DFT results

[r2SCAN] AuPdMg₂ (Fm-3m): unscreened plasma energy of the conduction electrons = 8.20 eV, lowest plasmon excitation energy = 14.04 eV, plasmonic FOM (−Re ε/Im ε) at 633 nm = 1.8, solar absorptivity of the opaque material = 19 %, luminous transmittance of a 10 nm thick film = 37 %, absorptive part ε2 of the interband dielectric function averaged from 800 to 2500 nm = 18
[r²SCAN+U] MnCO₃ (P2/c): effective mass of electrons at an angle of 34° to the normal of the (100) plane = 1.0 mₑ, effective electron mass in the b direction = 1.4 mₑ, effective electron mass at 34° to the c direction = 3.6 mₑ
[r²SCAN+rVV10] C₆H₁₈Cl₄P₂Si (P2₁/c): bulk modulus B0 = 12 GPa
[r²SCAN+rVV10] C₁₉H₁₄NOPS (P-1): valence-band separation Ev1 − Ev2 = 0.00 eV
[r2SCAN] ZnFe₃Sb₁₂ (R-3): iron 3d density of states at the Fermi energy per eV per iron atom = 0.70, zinc 3d density of states at the Fermi energy per eV per zinc atom = 0.040, antimony 5s density of states at the Fermi energy per eV per antimony atom = 0.028, antimony 5p density of states at the Fermi energy per eV per antimony atom = 0.26
[r2SCAN] Sc₃Y₂Se₆ (C2/m): bulk resistivity times mean free path along the axis where the product is largest = 21.1 ×10⁻¹⁶ Ω m²
[r2SCAN] Zn₄Cu₂Pt (I4/mmm): EFG tensor eigenvalue Vzz for Cu = -5.41 ×10²¹ V/m², EFG asymmetry parameter η at the Cu site = 0.67, magnitude of CQ(Cu) = 28.8 MHz, highest zero-field quadrupole resonance frequency of the Cu nuclei = 15.4 MHz, EFG tensor eigenvalue Vzz for Zn = -7.89 ×10²¹ V/m², EFG asymmetry parameter η at the Zn site = 0.97
[r²SCAN+rVV10 shifted to the HSE06 gap] C₄H₂₀B₂₀Te₄ (P-1): n (λ = 589 nm, E at 39° to c) = 1.99, n(589 nm) at 23° from the b axis = 2.05, RI at 589 nm (vibration direction 46° from a) = 2.29